Sc11Ir4Sn9 [Cmmm]
functional: r2SCAN
net magnetic moment μ: 0.0 μ_B/atom

Zn3Ga4Al2 [P3m1]
functional: r2SCAN
shortest Ga–Al bond length: 2.71 Å
shortest Al–Al bond length: 2.79 Å
shortest Ga–Ga bond length: 2.79 Å
shortest Zn–Al bond length: 2.79 Å
shortest Zn–Zn bond length: 2.79 Å